Simulation summary

According to SCAN, LiC (Immm) (+4.5% biaxial strain in the (001) plane) has a calculated smallest direct gap of 4.274 eV.

According to PBE+D3(BJ), ordered WSe1.25S0.75 (Cm) (-2.4% isotropic strain within the (100) plane) has a calculated smallest direct gap of 1.139 eV.

In experiments on unstrained MgO (rock-salt, Fm-3m), the band gap is 7.8 eV (approximate). According to r²SCAN, magnesium oxide (MgO) (+2.4% isotropic strain within the (111) plane) has a calculated smallest direct gap of 4.749 eV.

According to HSE06@PBE, Ge2Si (P3m1) (-1.5% uniaxial strain along [11-20]) has a calculated smallest direct gap of 1.131 eV.

At the PBE0@PBE level, lead sesquioxide (Pb2O3) (Cmcm) (+2% uniaxial strain parallel to [100]) shows a calculated smallest direct gap of 2.311 eV.

Measurements on unstrained SiC (cubic, F-43m) find a smallest direct gap of 6.0 eV (300 K). According to GW (G₀W₀@PBEsol), 4H-silicon carbide (-3% isotropic strain within the (0001) plane) has a calculated smallest direct gap of 4.145 eV.

At the HSE06@PBE level, SnSSe (Cm) (-2% uniaxial strain parallel to [010]) shows a calculated smallest direct gap of 1.406 eV.

At the PBE+D3 level, ordered GaTe0.25Se0.75 (P3m1) (+2.4% isotropic strain within the (0001) plane) (remark: doubtful: the gap is so narrow that the bands may be crossed or inverted) shows a calculated smallest direct gap of 0.091 eV.

According to r2SCAN0, ScSbSeTe2 (P2_1/m) has a calculated smallest direct gap of 2.195 eV.

According to PBE, Ga2LuAlO6 (R3) (+2% uniaxial strain parallel to [0001]) has a calculated smallest direct gap of 3.397 eV.

According to PBE+D3(BJ), Rb2Mg2SbBi (P4mm) (+2% uniaxial strain parallel to [001]) has a calculated smallest direct gap of 0.625 eV.

According to HSE06+D3(BJ), ordered Ge0.5Si0.5O2 (C222_1) (+1% (010) biaxial strain, out-of-plane dimension fixed) has a calculated smallest direct gap of 6.300 eV.